DFT results

compound & symmetry & case & method & remark & result \\
\hline
Si-doped GaP (F-43m, 7.7×10²⁰ cm⁻³, 3.12% of Ga sites substituted) & - & periodically doped with neutral impurities, r2SCAN cell parameters from before doping, excluding SOC & LAK on r2SCAN geometries & the same calculation in HSE06 missed its lab check & calculated change in the band gap (undoped host with as many electrons in jellium) 0.000 eV \\
amorphous gallium-zinc oxide (1:1 Ga:Zn) & - & Ga atom (bonded to 4 O at 1.81 to 1.87 Å), defect-free, melt-quenched sample 7 & r2SCAN with semicore states & such values missed their lab check; a learned potential made the glass & quadrupole coupling C_Q of ⁷¹Ga 18.5 MHz \\
AlBr$_{3}$ on Al-terminated ZrAl$_{3}$(110) with the ZrAl₃-type (D0₂₃) structure & - & - & r2SCAN+rVV10//rev-vdW-DF2 & the same calculation in rev-vdW-DF2 missed its lab check & adsorption energy (negative if bound) -2.46 eV; formation energy (against Al(s), HBr(g) and H2(g)) -5.59 eV \\
beta-Si3N4 & P63/m & C on Si's site, net spin 1 μB at charge -1 and 0 μB at charge -2 & HISS & one charge is never the lowest (negative U); such values missed their lab check & vertical photoionization energy (electron release from charge -2) 3.95 eV; vertical emission energy if radiative (hole capture at charge -2) 2.67 eV; vertical photoionization energy (hole release from charge -1) 6.59 eV \\